CoIn2 (space group Fm-3m)
functional: r²SCAN
magnetic moment per atom: 0.0 μB/atom

RuIr3O8 (space group Immm)
functional: r²SCAN
magnetic moment per atom: 0.0 μB/atom

Ba3ZnO4 (space group Pnma)
functional: r²SCAN
magnetic moment per atom: 0.0 μB/atom

GdZnGe (space group P63/mmc)
functional: r²SCAN
magnetic moment per atom: 0.0 μB/atom

NaMnSi2O6 (space group C2/c)
functional: r2SCAN+U
magnetic moment per atom: 0.4 μB/atom

BaO3 (space group P-421m)
functional: HSE
magnetic moment per atom: 0.0 μB/atom

orthorhombic SiAs2
functional: r2SCAN+rVV10
magnetic moment per atom: 0.0 μB/atom

Ga2SiS (space group P-3m1)
functional: r2SCAN+rVV10
magnetic moment per atom: 0.0 μB/atom

Ge2MoO6 (space group C2/c)
functional: r2SCAN+U
magnetic moment per atom: 0.2 μB/atom

Ni3CdGe2 (space group P6/mmm)
functional: r²SCAN
magnetic moment per atom: 0.0 μB/atom

Sr2Cu6P5 (space group I4/mmm)
functional: GGA-PBEsol
magnetic moment per atom: 0.0 μB/atom

YHfF7 (space group P21)
functional: r²SCAN
magnetic moment per atom: 0.0 μB/atom

InGaN2 (space group I-42d)
functional: r2SCAN+rVV10
magnetic moment per atom: 0.0 μB/atom

Tm4Mn4Sn7 (space group I4/mmm)
functional: r²SCAN
remark: 4f moments left out
magnetic moment per atom: 0.0 μB/atom

La3NiSn2 (space group Pnma)
functional: r²SCAN
remark: the magnetic order is undecided
magnetic moment per atom: 0.2 μB/atom

GaIr2O6 (space group P42/mnm)
functional: r²SCAN
remark: the magnetic order is undecided
magnetic moment per atom: 0.0 μB/atom